Simulation summary

HSE06 hybrid DFT run on MgCd3S2Se2 in Amm2, neutral S vacancy (next to 2 Cd and 2 Mg), 32-atom cell, from the pure elements finished: energy of formation = 3.6 eV
HSE06 hybrid DFT run on ScZrSi in P4/nmm finished: computed band gap = 0.0 eV
HSE06 hybrid DFT run on Li5RuO4 in C2/m finished: net magnetization = 0.3 μB/atom
DFT-LDA run on Cs4ClI3 in Cmmm, neutral Cl interstitial, 32-atom cell, from the pure elements (remark: doubtful: it includes the strain energy of another functional's geometry) finished: energy of formation = -0.2 eV
r2SCAN meta-GGA run on LaRhSi3 in I4mm, Ga substituting for Si (5-fold site), 16.7% Ga finished: density of states N(E) averaged over approximately EF ± 0.4 eV = 0.307 states/eV per atom
r2SCAN meta-GGA run on Ni6AuAg3In2 in P3m1 finished: bulk elastic modulus = 125 GPa
MVS run on MnRh2Al in Fm-3m finished: net magnetization = 1.1 μB/atom
DFT-LDA run on RbYIn2Cl6 in R3, substitutional sulfur impurity at the chlorine site (S_{Cl}) (site 2 of 2), 1/24 substitution finished: total spin moment ms of the cell = 0.981 μB, largest atomic spin magnetic moment = 0.353 μB